Calculated properties

[rev-vdW-DF2] atomic H on Si-precovered Ir(211) (3.7 Si/nm²), surface cell area 1.09 nm²: Bader charge on the adsorbate (net) = -0.14 e, adsorption-induced work function change = -0.01 eV, highest harmonic vibrational frequency of the adsorbate = 1391 cm⁻¹
[rev-vdW-DF2] CHCHN adsorbed on Al-terminated Ni2Al3(10-11): Bader charge on the adsorbate (net) = -2.40 e, ΔΦ upon adsorption (1 adsorbate per 1.21 nm²) = -0.08 eV, highest harmonic vibrational frequency of the adsorbate = 2994 cm⁻¹
[rev-vdW-DF2] SiHI2 adsorbed on Si-terminated TaSi2(10-12) precovered with 3.9 N(CH3)2 per nm², 1.53 nm² cell (remark: the layer rearranges into a higher form than its reference, and a lower one may exist): Bader charge on the adsorbate (net) = -0.58 e, adsorption-induced work function change = 0.60 eV, highest harmonic vibrational frequency of the adsorbate = 2058 cm⁻¹
[r2SCAN+rVV10] SiHMe3 adsorbed on Ge(100)-(2×1), with one OH and one H on each dimer, and every OH on the same side of the row, associative (non-dissociative) adsorption at 0.78 nm⁻² (remark: at best metastable, as a reacted form is lower in r2SCAN+rVV10): Bader charge on the adsorbate (net, positive for electron loss) = 0.02 e, vacuum level shift upon adsorption = -0.10 eV
[r2SCAN+rVV10] MoO2Cl2 adsorbed on TiN(111) terminated by a complete F layer on the sites of the next N layer, associative (non-dissociative) adsorption at 1.08 nm⁻² (remark: partly dissociated, with a bond stretched by over 18%; an idealized termination; at best metastable, as a reacted form is lower in r2SCAN+rVV10; a bond of the surface opens): Bader charge on the adsorbate (net, positive for electron loss) = -0.64 e, work function change upon adsorption = 1.29 eV, absolute net spin population of the adsorbate from Hirshfeld analysis = 0.93 μ_B
[rev-vdW-DF2] SiH3SiH2SiH2* on Si-terminated tetragonal WSi2(112) precovered with 9.6 Si*/nm², surface cell area 1.24 nm² (remark: the surface itself rearranges): Bader charge on the adsorbate (net) = 0.02 e, adsorption-induced work function change = -0.14 eV, highest harmonic vibrational frequency of the adsorbate = 2136 cm⁻¹
[rev-vdW-DF2] atomic F adsorbed on Ru/Si-terminated CsCl-type RuSi(110) precovered with 14.4 Si per nm², 0.97 nm² cell (remark: the surface itself rearranges): Bader charge on the adsorbate (net) = -0.87 e, adsorption-induced work function change = 0.41 eV, highest harmonic vibrational frequency of the adsorbate = 607 cm⁻¹
[r2SCAN+rVV10] C2H6 adsorbed on hydroxylated monoclinic HfO2(001), with 7.6 bridging OH per nm², coverage 0.95 per nm², intact: Bader charge on the adsorbate (net, positive for electron loss) = 0.00 e, vacuum level shift upon adsorption = -0.13 eV
[rev-vdW-DF2] N2(ads) on CO-precovered Mo(110) with a CO areal density of 10.7 × 10^14 cm⁻², surface cell area 1.12 nm² (remark: the layer rearranges into a higher form than its reference, and a lower one may exist): Bader charge on the adsorbate (net) = -1.23 e, adsorption-induced work function change = -0.02 eV, highest harmonic vibrational frequency of the adsorbate = 1195 cm⁻¹
[rev-vdW-DF2] CHNH2(ads) on RuAl(110) with Al/Ru termination: Bader charge on the adsorbate (net) = -0.61 e, ΔΦ upon adsorption (1 adsorbate per 1.01 nm²) = -0.65 eV, highest harmonic vibrational frequency of the adsorbate = 3357 cm⁻¹
[r2SCAN+rVV10] RuCp2 adsorbed on GaAs(100)-(2×2), ending in As-S pairs, coverage 0.78 per nm², intact: Bader charge on the adsorbate (net, positive for electron loss) = -0.01 e, vacuum level shift upon adsorption = -0.44 eV
[rev-vdW-DF2] adsorbed N2O on Ru(0001) bearing 1.3 preadsorbed 1,5-cyclooctadiene (cod) molecules per nm², 1.59 nm² cell, cod: 1,5-cyclooctadiene: Bader charge on the adsorbate (net) = -1.27 e, adsorption-induced work function change = 0.18 eV, highest harmonic vibrational frequency of the adsorbate = 850 cm⁻¹
[rev-vdW-DF2] SiHCl2 adsorbate on Si-terminated NbSi2(10-12) bearing 16.3 F atoms nm⁻², surface cell area 1.53 nm² (remark: the surface itself rearranges; the layer rearranges into a higher form than its reference, and a lower one may exist; an adsorbed state may be short-lived; the layer has a lower arrangement that the search missed; may include a further rebuilding of the surface): Bader charge on the adsorbate (net) = 0.19 e, adsorption-induced work function change = -0.11 eV, highest harmonic vibrational frequency of the adsorbate = 2203 cm⁻¹
[rev-vdW-DF2] SiHN(C(CH3)(NCH3))(CH3) on Co/Si-terminated CoSi2(110): Bader charge on the adsorbate (net) = -0.94 e, ΔΦ upon adsorption (1 adsorbate per 1.21 nm²) = -0.77 eV, highest harmonic vibrational frequency of the adsorbate = 3011 cm⁻¹
[rev-vdW-DF2] Al(CH3)2Cl adsorbate on Al-terminated Al3Ta(110) bearing 8.6 Cl atoms nm⁻², surface cell area 1.4 nm² (remark: the surface itself rearranges; an adsorbed state may be short-lived; the layer has a lower arrangement that the search missed; may include a further rebuilding of the surface): Bader charge on the adsorbate (net) = -0.85 e, adsorption-induced work function change = -0.28 eV, highest harmonic vibrational frequency of the adsorbate = 3055 cm⁻¹
[rev-vdW-DF2] CH2OH adsorbed on Rh(211) precovered with 2.8 CH2CHCH2 per nm², 1.07 nm² cell: Bader charge on the adsorbate (net) = -0.12 e, adsorption-induced work function change = -0.05 eV, highest harmonic vibrational frequency of the adsorbate = 3265 cm⁻¹
[rev-vdW-DF2] atomic Cl adsorbed on Ni-terminated δ-Ni2Si(100) (axes b < a < c) precovered with 11.5 H per nm², 1.05 nm² cell (remark: the layer rearranges into a higher form than its reference, and a lower one may exist): Bader charge on the adsorbate (net) = -0.47 e, adsorption-induced work function change = 0.11 eV, highest harmonic vibrational frequency of the adsorbate = 211 cm⁻¹
[rev-vdW-DF2] CHCCHCC on Al/Co-terminated CoAl(110) with 5.5 preadsorbed AlCl per nm², surface cell area 0.91 nm² (remark: an adsorbed state may be short-lived): Bader charge on the adsorbate (net) = -2.29 e, adsorption-induced work function change = 0.08 eV, highest harmonic vibrational frequency of the adsorbate = 3054 cm⁻¹
[rev-vdW-DF2] adsorbed CH2CHCH on the Al/Cu-terminated (001) facet of the η2 phase of CuAl (lattice parameters a > c > b): Bader charge on the adsorbate (net) = -1.45 e, ΔΦ upon adsorption (1 adsorbate per 1.23 nm²) = -0.06 eV, highest harmonic vibrational frequency of the adsorbate = 3033 cm⁻¹
[r2SCAN+rVV10] SiF4 on free-standing monolayer MoS2 with 1/16 of the top-layer S atoms removed, associative (non-dissociative) adsorption at 0.72 nm⁻²: Bader charge on the adsorbate (net, positive for electron loss) = -0.03 e, vacuum level shift upon adsorption = 0.01 eV
[rev-vdW-DF2] Al(CH3)2 adsorbed on (111)-oriented, Al/Sc-terminated Al3Sc after prior adsorption of 8.6 Cl atoms per nm², surface cell area 1.16 nm² (remark: the layer rearranges into a higher form than its reference, and a lower one may exist): Bader charge on the adsorbate (net) = 0.86 e, adsorption-induced work function change = -0.14 eV, highest harmonic vibrational frequency of the adsorbate = 3012 cm⁻¹
[rev-vdW-DF2] CH3N(C)CHCHO/Co(0001) adsorption system: Bader charge on the adsorbate (net) = -0.85 e, ΔΦ upon adsorption (1 adsorbate per 0.85 nm²) = -1.35 eV, highest harmonic vibrational frequency of the adsorbate = 3117 cm⁻¹
[r2SCAN+rVV10] MoF6 adsorbed on bare AlN(10-10), coverage 1.08 per nm², intact (remark: the program warned about an electronic state; the gap nearly closes, so it's sensitive to the cell and method; at best metastable, as a reacted form is lower in r2SCAN+rVV10): Bader charge on the adsorbate (net, positive for electron loss) = -1.01 e, vacuum level shift upon adsorption = 0.52 eV, absolute net spin population of the adsorbate from Hirshfeld analysis = 1.03 μ_B
[rev-vdW-DF2] Ti(CH3NCH2)(N(CH3)2)3 surface species on (0001)-oriented, Si/Ti-terminated Ti5Si3 (remark: the program warned about an electronic state; some starts fell apart, so it may be short-lived): Bader charge on the adsorbate (net) = -0.80 e, ΔΦ upon adsorption (1 adsorbate per 1.44 nm²) = -1.06 eV, highest harmonic vibrational frequency of the adsorbate = 3065 cm⁻¹
[r2SCAN+rVV10] pyridine adsorbed on hydroxylated tetragonal SrTiO3(001), SrO-ended, with 3.3 OH that bridge two Sr and 3.3 lattice OH per nm², coverage 0.83 per nm², intact (remark: the real surface's reconstruction is left out; the surface is metastable, as it has a lower form): Bader charge on the adsorbate (net, positive for electron loss) = -0.02 e, vacuum level shift upon adsorption = -0.58 eV
[r2SCAN+rVV10] acetylacetone (enol) adsorbed on fluorinated α-Al2O3(0001), with 5.1 terminal F and 5.1 bridging F per nm², associative (non-dissociative) adsorption at 0.73 nm⁻² (remark: a bond of the surface opens): Bader charge on the adsorbate (net, positive for electron loss) = 0.05 e, vacuum level shift upon adsorption = -2.28 eV
[rev-vdW-DF2] SiH2CH3 on Si-terminated C54 TiSi2(111) with preadsorbed N(CH3)2 (3.7 nm⁻²), surface cell area 1.36 nm²: Bader charge on the adsorbate (net) = -0.25 e, adsorption-induced work function change = 0.04 eV, highest harmonic vibrational frequency of the adsorbate = 3040 cm⁻¹
[rev-vdW-DF2] atomic H adsorbed on Al-terminated θ-CuAl2(001) precovered with 16.4 H per nm², 1.83 nm² cell (remark: the surface itself rearranges; may include a further rebuilding of the surface): Bader charge on the adsorbate (net) = -0.55 e, adsorption-induced work function change = -0.28 eV, highest harmonic vibrational frequency of the adsorbate = 1522 cm⁻¹
[rev-vdW-DF2] atomic H adsorbed on Si-terminated NiSi2(111) precovered with 5.2 CH3 per nm², 1.15 nm² cell: Bader charge on the adsorbate (net) = -0.62 e, adsorption-induced work function change = -0.02 eV, highest harmonic vibrational frequency of the adsorbate = 1969 cm⁻¹
[rev-vdW-DF2] RhCl(CO)2 adsorbed on Al/Rh-terminated RhAl(110) precovered with 3.0 CH3CH(CH2)CH3 per nm², 1.01 nm² cell: Bader charge on the adsorbate (net) = -1.40 e, adsorption-induced work function change = 0.22 eV, highest harmonic vibrational frequency of the adsorbate = 1767 cm⁻¹
[r2SCAN+rVV10] SiMe2(NMe2)2 adsorbed on bare Pt(111), coverage 0.94 per nm², intact: Bader charge on the adsorbate (net, positive for electron loss) = 0.39 e, work function change upon adsorption = -2.28 eV
[r2SCAN+rVV10] CH4 on the bare IrO2(110) surface, associative (non-dissociative) adsorption at 0.83 nm⁻² (remark: the thin slab distorts): Bader charge on the adsorbate (net, positive for electron loss) = 0.15 e, work function change upon adsorption = -0.43 eV